First-principles data

* Cu$_4$ZrS$_4$ in No. 111: HSE06+D3 formation energy -0.64 eV per atom
* Tl$_2$Ti$_2$O$_7$ in No. 227: r2SCAN+rVV10 volume 11.7 Å³ per atom
* P in Si(001) under Sb at Δμ = −0.55 eV: our DFT code (LDA) surface energy 1.03 J/m², clearing potential -0.909 eV, distance to a phase boundary 0.36 eV
* Li$_2$TiTeO$_6$ in No. 163: r2SCAN formation energy -2.14 eV per atom
* Cu Σ5(310) GB + Nb: PBE segregation energy -1.40 eV per solute, embrittling potency -0.862 eV per solute, segregation energy of the least bound solute -1.40 eV, boundary expansion 0.984 Å
* ThAl2 in P6/mmm: r2SCAN density 6.76 g/cm³, cohesive energy 4.88 eV/atom, states at Fermi level 0.14 per eV per atom; vs measured: density = 6.822 g/cm³ (X-ray density)
* WS2, doped with 10^20.5 cm⁻³ Nb, grown at 900 °C with anion share 0.6: our DFT code (r2SCAN) log10 of the holes per cm³ 20.50, log10 of the solubility per cm³ 20.61, supersaturation -0.0731 eV
* Hf$_2$Ir in No. 140: r2SCAN density 15.33 g/cm³, cohesive energy 7.37 eV/atom, states at Fermi level 0.86 per eV per atom
* NaPaO$_3$ in No. 148: r2SCAN+rVV10 density 6.55 g/cm³, energy above competing phases 102 meV/atom, cohesive energy 6.56 eV/atom
* TiSeCl in P21/m: r2SCAN+rVV10 largest atomic moment 0.71 μB, magnetisation 0.00 T, size of the spin polarisation at Fermi level 0.0 %, lead of parallel spins over the best other order -24 meV per magnetic atom
* In$_2$Zr$_4$N$_5$ in No. 164: r2SCAN volume 15.0 Å³ per atom
* PtGa(100) in No. 198: r2SCAN work function 4.61 eV
* AcThNi4 in P4/nmm: r2SCAN magnetic moment 0.00 μB per atom
* HO–Si(NH)–S–Si–OH dimers at +0.5% strain: PBE strain and crowding energy 0.84 eV per dimer, ionisation energy 4.67 eV
* 4H-SiC, doped with 10^17.8 cm⁻³ Al, grown at 1500 °C with anion share 0.5 and 10^−1 bar of hydrogen, annealed at 1200 °C: VASP (PBEsol) (remark: hydrogen from H2 or its compound with the anion, whichever gives it the lower chemical potential) log10 of the holes per cm³ 17.31, log10 of the compensating charge per cm³ 12.35, supersaturation -1.13 eV
* SrNdThAl$_6$ in No. 183: r2SCAN formation energy -0.42 eV per atom